* Cr₈O₂₁ [P1̄, no. 2], (1 0 0) slab, on: anion: r2SCAN meta-GGA adsorption energy of H on an anion -1.06 eV
* spinel cobalt(II) chromite, (1 0 0) slab: r²SCAN+U adsorption energy of H on an anion -1.28 eV
* Fe₃TiO₆ [P1, no. 1], (0 0 1) slab, on: anion: r²SCAN+U adsorption energy of H on an anion -0.89 eV
* orthorhombic yttrium manganate, (0 0 1) slab, on: anion: r²SCAN+U adsorption energy of H on an anion -0.82 eV
* Gd₂TiO₅ [Pnma, no. 62], (0 1 0) slab, on: anion: r²SCAN+U adsorption energy of H on an anion 0.63 eV
* AgV₂O₆ [P1̄, no. 2], (0 1 1̄) slab: r²SCAN+U adsorption energy of H on an anion -1.83 eV
* CaV₄O₉ [P4/n, no. 85], (0 0 1) slab: r²SCAN+U adsorption energy of H on an anion 0.07 eV
* ScMoO₄ [Pbcn, no. 60], (0 1 0) slab: r²SCAN+U adsorption energy of H on an anion -0.56 eV
* ferberite (FeWO4) [P2/c], (010) surface: r²SCAN+U adsorption energy of H on an anion 0.00 eV
* BaYFe₂O₅ [Pmma, no. 51], (2 0 1) slab: r²SCAN+U adsorption energy of H on an anion -0.48 eV
* Ba₂V₃O₉ [P2₁, no. 4], (0 0 1) slab: r²SCAN+U adsorption energy of H on an anion -0.68 eV
* samarium zirconate [Fd3̄m, no. 227], (1 1 0) slab, on: anion: r2SCAN meta-GGA adsorption energy of H on an anion -1.23 eV
* zircon-type thulium orthovanadate, (1 0 0) slab: r2SCAN meta-GGA adsorption energy of H on an anion 0.21 eV
* TiV2O4 [P-1], (11-2) surface, on: anion: r²SCAN+U adsorption energy of H on an anion 0.45 eV
* Li2CuW2O8 [P-1], (101) surface: r²SCAN+U adsorption energy of H on an anion -0.49 eV
* AlV3O9 [C2/c], (100) surface: r²SCAN+U adsorption energy of H on an anion -0.78 eV
* ErTa₃O₉ [P2₁/m, no. 11], (1 0 2̄) slab: r2SCAN meta-GGA adsorption energy of H on an anion 0.79 eV
* O3-NaVO₂, (1 0 1̄) slab, on: anion: r²SCAN+U adsorption energy of H on an anion 0.60 eV
* Ba₆ThO₈ [Fm3̄m, no. 225], (1 0 0) slab: r2SCAN meta-GGA adsorption energy of H on an anion 0.27 eV
* CrVMoO7 [P-1], (10-1) surface, on: anion: r²SCAN+U adsorption energy of H on an anion -0.48 eV